DFT results

Calculations on uranium ruthenium silicide (URu2Si2) [I4/mmm, #139] with r2SCAN+rVV10 yield an atomization energy per atom of 6.61 eV/atom.
Calculations on L12 PbPd3 (structure from r2SCAN relaxation) with RPA yield an atomization energy per atom of 3.79 eV/atom.
Calculations on AlV2C MAX phase [P63/mmc, #194] with r²SCAN yield an atomization energy per atom of 5.73 eV/atom.
With r2SCAN+rVV10, we obtain for alpha-AlNa3F6 an atomization energy per atom of 4.68 eV/atom.
Calculations on indium chloride (InCl3) [C2/m, #12] (lattice parameters and atomic positions from r2SCAN+rVV10) with diffusion Monte Carlo yield an atomization energy per atom of 3.04 eV/atom. When it is measured, the cohesive energy is 2.92 eV per atom (heats of formation).
With r²SCAN, we obtain for eta′-Sn5Cu6 an atomization energy per atom of 3.57 eV/atom.
Calculations on Ag6Mo10O33 [P-1] with r²SCAN yield an atomization energy per atom of 5.15 eV/atom.
With r²SCAN, we obtain for farringtonite (Mg3P2O8) an atomization energy per atom of 5.51 eV/atom.
Calculations on wurtzite BeO [P63mc] with r²SCAN yield an atomization energy per atom of 6.30 eV/atom. In the lab, it shows a cohesive energy of 283 kcal/mol (four-coordinate structure).
With r²SCAN, we obtain for hexagonal Pd2Ge an atomization energy per atom of 4.55 eV/atom.
Calculations on corundum-type V2O3 [R-3c, #167] with r2SCAN+rVV10 yield an atomization energy per atom of 6.39 eV/atom. As measured, V2O3 (R-3c) has a cohesive energy of 6.2 eV per atom (heat of atomization of crystalline solid).
With r²SCAN, we obtain for anti-NiAs-type CrH an atomization energy per atom of 2.86 eV/atom.